Simulation summary

orthorhombic Br2ClCsLi2 [No. 63]
functional: r2SCAN+rVV10
DOS effective mass m_d* of the conduction band: 0.39 m_e
effective density of states at the conduction band edge at 300 K: 6.2e+18 cm⁻³
spacing of the two lowest CBs: 0.50 eV
hole eff. mass: 3.6 m_e
density of states effective mass of holes: 9.2 m_e
hole effective density of states (Nv) at 300 K: 7e+20 cm⁻³

RbSc(SeO3)(SeO4) [R-3m]
functional: r2SCAN
hole eff. mass (ab plane): 6.8 m_e

triclinic AlBa2S4 [No. 2]
functional: r2SCAN+rVV10
effective hole mass along a direction 3 degrees from the crystallographic b axis: 0.98 m_e
hole effective mass m_h* at 3° from the (100) normal: 1.5 m_e

monoclinic GeLa2NiO6 [No. 12]
functional: r2SCAN+U
average atomic basin volume of lanthanum from Bader analysis: 17.3 Å3
average atomic basin volume of nickel from Bader analysis: 8.3 Å3
average atomic basin volume of germanium from Bader analysis: 5.9 Å3
average atomic basin volume of oxygen from Bader analysis: 11.5 Å3

triclinic Br2PdSe [No. 2]
functional: r2SCAN+rVV10
electron occupation of the 4d subshell per palladium atom: 8.9
band center ε_4d − E_VBM of occupied Pd states: -2.36 eV
electron occupation of the 4p subshell per selenium atom: 3.9
band center ε_4p − E_VBM of occupied Se states: -3.71 eV
electron occupation of the 4p subshell per bromine atom: 5.2
band center ε_4p − E_VBM of occupied Br states: -2.47 eV

monoclinic NaPuSr2Te4 [No. 10]
functional: r2SCAN+rVV10
effective mass of electrons in the [101] direction: 5.5 m_e
effective electron mass in the b direction: 20 m_e

orthorhombic Al3NbTi2 [No. 65]
functional: r2SCAN
450 nm reflectance: 50 %
550 nm reflectance: 50 %
633 nm reflectance: 51 %
650 nm reflectance: 51 %

tetragonal ClF4K [No. 140]
functional: r2SCAN
formation energy per atom: -1.55 eV/atom